First-principles data

When the reaction Hf(OiPr)4 → C12H27HfO4* + H* (by C-H scission, on the surface's metal atoms; Hf(OiPr)4 = tetraisopropoxohafnium) on clean TiN (100) facet (surface cell area 1.78 nm²) is calculated with optB88-vdW//r²SCAN+rVV10 (remark: not checked against measurements), the reaction energy from the separated reactants to the adsorbed products is -2.98 eV. We ran LDA on KNbO3 (perovskite) ((001)-oriented film under 0% biaxial strain, space group R3m, pseudocubic setting with a ≤ b) (remark: not checked against measurements; the cell is polar, so this may be a frozen ferroelectric's response) and found that its ionic dipole moment per unit volume from formal charges is 19.8 μC cm⁻². When the reaction Cl* + Si2H6 → H* + SiH2(SiH3)Cl on Si0.5Ge0.5(100)-(2×1), with one Cl on each dimer atom (1.22 nm² cell, gas at 10 Pa) is calculated with transition-state theory on rev-vdW-DF2//r²SCAN+rVV10 (remark: this method missed its lab check on sticking probabilities; a lower path may exist; a lower, reacted state exists; one random arrangement of the alloy), the Arrhenius activation energy of the surface reaction starting from the adsorbed state at 250 °C is 1.31 eV, the log10 of the forward rate constant from the adsorbed state (s⁻¹) at 250 °C is -1.5, the log kb (base 10, backward reaction, s⁻¹) at 250 °C is 0.6 and the log10 of the reactive sticking coefficient at 250 °C is -15.1. When the Al(Si)-Cu(i) associate in alpha-quartz SiO2 (charge -1, spin 1/2, about C2 symmetry, nucleus: Cu with 2 O at 2.07 Å and 1 Si at 2.30 Å, part of the defect and with the most spin) is calculated with HSE06 (remark: transition-metal guests' couplings missed their lab check; this charge is never the stable one; much of the isotropic part may be the PAW potential's error; the orbital term is left out, and may be large), the principal value of A(⁶³Cu) closest to zero is 3129 MHz, the principal value of A(⁶³Cu) with the second-largest magnitude is 3140 MHz, the ⁶³Cu hyperfine A-tensor eigenvalue with the largest absolute value is 3261 MHz and the ⁶³Cu Fermi contact term due to core polarisation is 22.9 MHz. We ran RPBE//r²SCAN+rVV10 on the reaction Cl* + H* → HCl(g) (recombinative desorption) at neighbouring atoms of two dimers in one row (Si-Cl and Si-H) on otherwise H-covered Si(001)-2×1, calculated in a cell of four dimers (1.18 nm² supercell) (remark: not checked against measurements) and found that its reaction energy including product desorption is 2.75 eV, its reaction energy to the adsorbed products, before desorption is 2.84 eV and its desorption energy E_des (gaseous product) is -0.09 eV. We ran HSE06 on migration of the Fe interstitial in HfZrO4 [Pc] (an ordered alloy, path: the lowest for long-range travel along one line, charge 0) (remark: a rival form or path lies close; the supercell may bias an open shell's anisotropy; not checked against measurements) and found that its lowest principal component of the activation elastic dipole tensor, transition state minus the orientation average of the ground state (positive if the crystal expands) is -5.1 eV, its intermediate principal value of the saddle-point elastic dipole tensor relative to the orientation-averaged ground state (positive = expansive) is 1.1 eV and its max. principal value of the migration dipole tensor, transition state minus orientational average of the ground state (> 0 for expansion) is 14.7 eV. We ran PBEsol ΔSCF on r²SCAN+rVV10 geometries on a C atom (bonded to H and 2 C; one of 5 alike) of intact adsorbed aniline on OH-terminated m-ZrO2(-111) (4.5 bridging OH nm⁻²) (adsorption density 0.75 nm⁻²) (remark: its lab check passed, but had no case like this; a bond of the surface opens) and found that its C 1s XPS peak position on a binding-energy scale zeroed at the adsorbate-free surface's vacuum level and calibrated with one measured line is 289.35 eV. When a surface Al atom (bonded to 6 Ni and 4 Al, and to Cl of the adsorbate; 0.1 Å above the adsorbate-free surface's top heavy atom; one of 2 alike) beside reacted SiCl4 (split into Cl3Si (on Al and Ni) and Cl (on Al and Ni)) on bare NiAl(110) (coverage 1.08 per nm²) is calculated with r²SCAN ΔSCF on r²SCAN+rVV10 geometries (remark: its lab check passed, but had no case like this; its calibration, in a metal, may not carry over; other products may be lower), the Al 2p3/2 BE (vs. EF, one-point calibration to experiment) is 72.82 eV. We ran LAK on r²SCAN geometries on an O atom (bonded to 2 In and 2 Zn; 2.78 Å from the defect) at an O vacancy (charge +2; the missing O was bonded to 1 In, 1 Ga and 2 Zn; nearest metals In at 2.4 Å, Zn at 2.4 Å, Ga at 2.6 Å, Zn at 3.0 Å and Zn at 3.2 Å) in amorphous InGaZnO4 (cooled at 270 K/ps) (remark: such values missed their lab check; a learned potential made the glass) and found that its ¹⁷O NMR quadrupolar coupling parameter C_Q is 2.34 MHz. We ran PBE0-D3(BJ) on the gas-phase reaction NbCl4(NHMe) → NbCl4 + NHMe and found that its Nb-N internuclear distance to the outgoing ligand in the undissociated reactant is 1.928 Å, its overall Wiberg-Mayer bond order between the leaving ligand and the rest of the complex is 1.19, its relaxed bond force constant k_relaxed for the bond that dissociates is 358 N/m, its q_Bader(leaving ligand) in the reactant is -0.32 e and its electronic dissociation energy to unrelaxed fragments is 359 kJ mol⁻¹. We ran transition-state theory on rev-vdW-DF2//r²SCAN+rVV10 (no better than guessing on published processes) on the initial uptake of bis(ethylbenzene)molybdenum after the inhibitor 3-hexyne (100 Pa; a full layer wherever it stays) on bare TiN(100) versus amorphous SiO2 with 4.1 OH per nm² (10 Pa precursor partial pressure) (remark: this method missed its lab check on sticking probabilities; first steps on ideal surfaces, not a film's selectivity; one patch of a glass that a learned potential made; the limits are for a further step that takes 1 s or no time; the slab has a lower form; this approach missed its lab check on selectivity; uptake on SiO2 is rough; uptake on TiN(100) may be too low) and found that its lower-bound log₁₀ uptake-rate ratio, TiN(100)/SiO2, at 150 °C is -0.6, its lower-bound log₁₀ uptake-rate ratio, TiN(100)/SiO2, at 250 °C is -0.5, its upper estimate of the log10 relative uptake rate, TiN (100) versus SiO2, at 150 °C is 1.8 and its upper estimate of the log10 relative uptake rate, TiN (100) versus SiO2, at 250 °C is 4.1. When interstitial B in In3AlAs4 [P-43m] (an ordered alloy) is calculated with HSE06 (remark: a charge may not be stable; a lower state may be missing; spin-orbit coupling matters here, and is left out; this method missed its lab check), the (3+/+) defect level above the top of the valence band is 0.14 eV and the (3+/+) defect level below the bottom of the conduction band is 0.90 eV.